formula & symmetry & system & theory & remark & result & observed \\
\hline
Co & Fm-3m & - & DFT-PBEsol & - & bulk modulus 236 GPa & bulk modulus = 187 GPa (fcc) \\
PtRuGeSi & Pm & in the PtNiGeSi lattice & DFT-PBEsol & - & density of states within about 0.2 eV of the Fermi level 0.560 states/eV per atom & - \\
Ba2HfRuO6 & P4/mmm & -1.6% (001) biaxial strain & LAK & not the ground state & net moment 0.20 μB/atom & - \\
Ba2SnTiO6 & P4/mmm & -0.5% uniaxial strain parallel to [100] & DFT-PBEsol & - & volume 13.4 Å³/atom & - \\
Pb3Hf2SnO9 & Pm & - & DFT-HSE06 & - & computed band gap 3.86 eV & - \\
Pd3Bi2AlI2 & I-4m2 & - & DFT (LDA) & - & volume 23.9 Å³/atom & - \\
Sn3PtSe8 & P-3m1 & -2% biaxial strain in the (0001) plane & rev-vdW-DF2 & - & strain normal to the (0001) plane 2.679 % & - \\
BaSb2Te4 & - & isolated sheet & DFT-PBEsol & - & mean in-plane Young's modulus of the sheet 60.50 N/m & - \\